| Compound | Case | Theory | Remark | Fermi-level density of states of cation layer 1 [per eV per cation] | Fermi-level density of states of cation layer 2 [per eV per cation] | Fermi-level density of states of cation layer 3 [per eV per cation] | Fermi-level density of states of cation layer 4 [per eV per cation] | Fermi-level density of states of cation layer 5 [per eV per cation] | Fermi-level density of states of cation layer 6 [per eV per cation] |
|---|---|---|---|---|---|---|---|---|---|
| polar tetragonal (P4mm) BaTiO3(001) slab between the (001) faces of two short-circuited palladium electrodes | 17 cation planes thick, ending in TiO2, fcc Pd strained to fit the film, abrupt single-domain model, planes counted from the interface that the polarization points away from | r2SCAN+rVV10 | not checked against measurements | 0.13 | 0.012 | 0.013 | 0.00030 | 0.0011 | 1.6e-05 |
| hexagonal wurtzite GaN(0001) slab between the C-terminated (111) surfaces of two TiC electrodes shorted together | 8 cation planes thick, rock-salt TiC strained to fit the film, single domain, planes counted from the interface that the polarization points away from | r2SCAN+rVV10 | not checked against measurements; an interface reacted | 0.17 | 0.0069 | 0.00049 | 0.00017 | 0.00045 | 0.0048 |
| hexagonal wurtzite AlN(0001) slab between the N-terminated (111) surfaces of two TiN electrodes shorted together | 8 cation planes thick, rock-salt TiN strained to fit the film, abrupt single-domain model, planes counted from the interface that the polarization points away from | r2SCAN+rVV10 | not checked against measurements; an electrode reconstructed | 0.0031 | 0.00025 | 8e-06 | 2.5e-06 | 2.5e-06 | 2.1e-05 |
| parallel-plate capacitor of wurtzite-type Al0.67Sc0.33N(0001) with both Pt(111) plates grounded | 16 cation planes thick, ordered alloy with zigzag chains of the rarer cation, fcc Pt strained to fit the film, abrupt single-domain model, planes counted from the interface that the polarization points away from | r2SCAN+rVV10 | not checked against measurements | 0.022 | 0.0027 | 0.00033 | 5.2e-05 | 6.8e-06 | 1.2e-06 |
| a shorted capacitor of polar (Pca21) Hf0.5Zr0.5O2 (001) between RuAl(110) electrodes | 8 cation planes thick, ordered alloy, CsCl-type RuAl strained to fit the film, abrupt single-domain model, polarization counted from cubic fluorite, polarized from bottom to top, with one O vacancy in the outermost layer at the top interface, one per 79 Å², neutral cell, planes counted from the interface that the polarization points away from | r2SCAN+rVV10 | not checked against measurements | 0.064 | 0.0032 | 0.00024 | 1.9e-05 | 3.9e-05 | 0.00054 |
| hexagonal wurtzite Al0.67Sc0.33N(0001) slab between the Zr-terminated (111) surfaces of two ZrN electrodes shorted together | 8 cation planes thick, ordered alloy with zigzag chains of the rarer cation, rock-salt ZrN strained to fit the film, abrupt single-domain model, planes counted from the interface that the polarization points away from | r2SCAN+rVV10 | not checked against measurements | 0.052 | 0.0059 | 0.0010 | 0.00018 | 0.00021 | 0.0010 |
| polar tetragonal (P4mm) BaTiO3(001) slab between the (001) faces of two short-circuited silver electrodes | 17 cation planes thick, ending in BaO, fcc Ag strained to fit the film, abrupt single-domain model, planes counted from the interface that the polarization points away from | r2SCAN+rVV10 | not checked against measurements | 0.027 | 0.0052 | 0.00014 | 0.00028 | 3.6e-06 | 2.7e-05 |
| short-circuited thin-film capacitor of (001)-oriented P4mm BaTiO3 contacted by the SrO planes of two SrMoO3(001) electrodes | 17 cation planes thick, ending in TiO2, cubic perovskite SrMoO3 strained to fit the film, abrupt single-domain model, planes counted from the interface that the polarization points away from | r2SCAN+rVV10 | not checked against measurements | 0.024 | 0.00046 | 0.0042 | 7.6e-05 | 0.0057 | 0.00017 |